Calculated properties

formula & symmetry & method & number of electrons in occupied 5s states per Sn atom & VBM-referenced center of mass of the occupied Sn 5s partial DOS [eV] & number of electrons in occupied 5p states per Sn atom & number of electrons in occupied 2p states per B atom & number of electrons in occupied 3p states per S atom & VBM-referenced center of mass of the occupied S 3p partial DOS [eV] \\
\hline
CaSnB2S6 & R-3 & DFT-r2SCAN & 1.2 & -7.90 & 1.9 & 2.3 & 4.6 & -2.40 \\